Calculated properties

AM05 run on Mo1 Pd1 Pt1 in Cmme, (2+2) SL finished: calculated band gap Eg = 0.0 eV